First-principles data

Ba₃SrHgMn₂O₉ (space group #150) | r²SCAN+U | incompressibility 105 GPa
PaCoGe (space group #62), (102) surface plane, no spin | r²SCAN | specific surface energy 1.63 J/m²
LiPt₂Cu₂ (space group #166) | phonons alone in r²SCAN, at 300 K | electron λ_mfp (300 K, r2SCAN) 22.8 nm
PtGa (space group #189) | r²SCAN | calculated density 12.52 g/cm^3 | cohesive energy (E_coh) 4.88 eV per atom | density of states at the Fermi level 0.248 per eV per atom
DyGa2Sn14 (space group F-43m) | r²SCAN (remark: 4f moments left out) | net magnetic moment μ 0.00 μB per atom
SiO(SO₃) (space group #82) | r²SCAN+rVV10 | calculated density 2.40 g/cm^3 | cohesive energy (E_coh) 5.15 eV per atom
ScSiS₃ (space group #148) | r²SCAN | net magnetic moment μ 0.00 μB per atom
Sn₃O₄ (space group #135) | r²SCAN | atomic volume 16.8 A^3/atom